- CuCNS (space group P63mc), Sn substituting for S, 1 in 8: LDA computed occupied-unoccupied gap 0.000 eV